DFT results

With vdW-DF3-opt2, we obtain for tin ditelluride (SnTe2) (space group P-3m1) a net spin moment of 0.00 μB/atom. With r²SCAN+rVV10, we obtain for BaCu2SiTe4 (space group I-42m) a net spin moment of 0.00 μB/atom. With DFT-r2SCAN, we obtain for Sc4ZrN5 (space group I4/m) a net spin moment of 0.00 μB/atom. Calculations on GeMoN4 (space group R3m) with DFT-r2SCAN yield a net spin moment of 0.00 μB/atom. With DFT-r2SCAN, we obtain for NaPt2Cd3 (space group P6/mmm) a net spin moment of 0.00 μB/atom. Calculations on Cu3Zn2AsO6 (space group R-3c) with DFT-r2SCAN yield a net spin moment of 0.00 μB/atom. With r²SCAN+rVV10, we obtain for Cs2HgGe2 (space group C2/m) a net spin moment of 0.00 μB/atom. Calculations on BaNd2CuO5 (space group Pnma) with r²SCAN+U (remark: 4f moments left out) yield a net spin moment of 0.00 μB/atom. Calculations on Ba2NiUO6 (space group Fm-3m) with r²SCAN+U (remark: the magnetic order is undecided) yield a net spin moment of 0.20 μB/atom. With DFT-HSE06, we obtain for Sr2GaSbO6 (space group R-3) a net spin moment of 0.00 μB/atom. With DFT-r2SCAN, we obtain for AlSi6As (space group P3m1) a net spin moment of 0.00 μB/atom. Calculations on PaSn4 (space group I4/m) with DFT-r2SCAN yield a net spin moment of 0.00 μB/atom. With r²SCANh, we obtain for Au2GaAlS4 (space group P2/m) a net spin moment of 0.00 μB/atom. Calculations on Ge7Se8 (space group Amm2) with r²SCAN+rVV10 yield a net spin moment of 0.00 μB/atom. With r²SCAN+rVV10, we obtain for Li2Mg4InGa3Al2Te10 (space group P2) a net spin moment of 0.00 μB/atom. With DFT-HSE06, we obtain for BaLaNb2O3N3 (space group Pc) a net spin moment of 0.00 μB/atom. With DFT-r2SCAN, we obtain for Cu3Au-type TiIr3 a net spin moment of 0.00 μB/atom. With r²SCAN+U, we obtain for CaSmFeO4 (space group Aem2) (remark: 4f moments left out) a net spin moment of 0.00 μB/atom. Calculations on silicon monotelluride (SiTe) (space group Cmc21) with r²SCAN+rVV10 yield a net spin moment of 0.00 μB/atom. Calculations on Cu2SiO3 (space group Cmc21) with DFT-r2SCAN yield a net spin moment of 0.00 μB/atom. With DFT-r2SCAN, we obtain for BaC3F (space group P-3m1) a net spin moment of 0.00 μB/atom. Calculations on BiInTe2 (space group R-3m) with r²SCAN+rVV10 yield a net spin moment of 0.00 μB/atom. Calculations on InGa3Al3 (space group I4mm) with DFT-r2SCAN yield a net spin moment of 0.00 μB/atom. Calculations on KBa2SnBiH2(CN2) (space group P3m1) with r²SCAN+rVV10 yield a net spin moment of 0.00 μB/atom.